Calculated properties

## hafnium (Hf) (#194), diffusion of interstitial Rh
PBEsol on r2SCAN geometries results
remark: the same calculation in r2SCAN missed its lab check
energy of the highest transition state relative to the substitutional impurity: 1.83 eV

## titanium (Ti) (#194), diffusion of interstitial Ni
optB86b-vdW on r2SCAN geometries results
remark: the same calculation in r2SCAN missed its lab check
energy of the highest transition state relative to the substitutional impurity: 1.38 eV